Calculated properties

Compound; Case; Method; Remark; Result
reaction Rh(MeCp)(chd)* → Rh(cyclo[CH2CHCHCHCHCH])(MeCp)* + H* on Rh(211) precovered with 7.9 NH per nm²; 1.78 nm² cell, chd: 1,3-cyclohexadiene; optB88-vdW//rev-vdW-DF2; "the same calculation in rev-vdW-DF2 missed its lab check on clean surfaces' barriers; the barrier may be too low, as DFT didn't follow the whole path"; "activation barrier from the adsorbed reactant 2.10 eV; energy of the transition state relative to the gas-phase reactant 0.88 eV"
the reaction Ru(C6H6)(chd)* → Ru(chd)* + C6H6* on Al-terminated RuAl(100) precovered with 1.9 CH3CH(CH2)CH3 per nm²; 1.61 nm² cell, chd: 1,3-cyclohexadiene; rev-vdW-DF2; "this method missed its lab check on clean surfaces' barriers; only an estimate, as no saddle converged"; "activation barrier from the adsorbed reactant 1.36 eV; energy of the transition state relative to the gas-phase reactant 0.58 eV"
splitting of surface-bound SiH3Cl into adsorbed SiH3 and one chlorine adatom on the silicon-terminated (10-12) face of NbSi2 precovered with 6.5 bromine atoms per square nanometer; surface cell area 1.53 nm²; RPBE//rev-vdW-DF2; "the surface itself rearranges; only an estimate, as no saddle converged; the reactant is unbound in this method, so this means little"; activation barrier from the adsorbed reactant 1.62 eV
reaction Ir(Me-amd)(CO)2* → Ir(CO)2* + Me-amd* on Ir(111) precovered with 5.6 CO per nm²; 1.61 nm² cell, Me-amd: N,N'-dimethylacetamidinate; r²SCAN+rVV10//rev-vdW-DF2; "the same calculation in rev-vdW-DF2 missed its lab check on clean surfaces' barriers; a lower path may have been missed; DFT didn't follow the whole path"; "activation barrier from the adsorbed reactant 0.72 eV; energy of the transition state relative to the gas-phase reactant -2.38 eV"
reaction Ni(iPr-dad)2* → Ni(CH3CH(CH3)NCHCHNC(CH3)CH3)(iPr-dad)* + H* on Al/Ni-terminated NiAl(110) precovered with 8.5 H per nm²; 1.64 nm² cell, iPr-dad: 1,4-diisopropyl-1,4-diazabutadiene; rev-vdW-DF2; this method missed its lab check on clean surfaces' barriers; "activation barrier from the adsorbed reactant 0.84 eV; energy of the transition state less that on the clean surface, both relative to the gas 0.38 eV"
reaction Ru(C6H6)(chd)* → Ru(C6H6)* + chd* on Ru(0001) precovered with 7.5 CO per nm²; 1.59 nm² cell, chd: 1,3-cyclohexadiene; r²SCAN+rVV10//rev-vdW-DF2; "the same calculation in rev-vdW-DF2 missed its lab check on clean surfaces' barriers; the barrier may be too high, as the path starts above the reactants' lowest state; the path may rise further; only an estimate, as no saddle converged"; activation barrier from the adsorbed reactant 2.24 eV
bond-breaking step that turns adsorbed SiH2F into adsorbed SiH2 plus fluorine adatom on Co/Si-terminated CoSi2(110); -; r²SCAN+rVV10//rev-vdW-DF2; the same calculation in rev-vdW-DF2 missed its lab check; activation barrier from the adsorbed reactant 0.90 eV
elementary step HCHO* → CH2* + O* on I-covered Mo(110) with 6.2 preadsorbed I atoms per nm²; surface cell area 1.12 nm²; optB88-vdW//rev-vdW-DF2; the same calculation in rev-vdW-DF2 missed its lab check on clean surfaces' barriers; "activation barrier from the adsorbed reactant 0.37 eV; reverse activation barrier from the separately adsorbed products 2.09 eV; energy of the transition state less that on the clean surface, both relative to the gas 0.89 eV"
breakdown of surface-bound AlH(CH3)2 to adsorbed AlH(CH3) and CH3 fragments on Al-terminated θ-CuAl2(001) precovered with 6.8 × 10¹⁴ I atoms/cm²; surface cell area 1.46 nm²; RPBE//rev-vdW-DF2; "the surface itself rearranges; an adsorbed state may be short-lived"; activation barrier from the adsorbed reactant 1.24 eV
the reaction CH3CH2CHC* → CH3CHCHC* + H* on Al-terminated Ni2Al3(10-11); -; optB88-vdW//rev-vdW-DF2; the same calculation in rev-vdW-DF2 missed its lab check; activation barrier from the adsorbed reactant 1.03 eV
reaction dmap* → CH3CHCH2N(CH3)CH3* + O* on Ni/Si-terminated NiSi(010) (axes b < a < c); dmap: 1-dimethylamino-2-propoxide; RPBE//rev-vdW-DF2; -; activation barrier from the adsorbed reactant 1.34 eV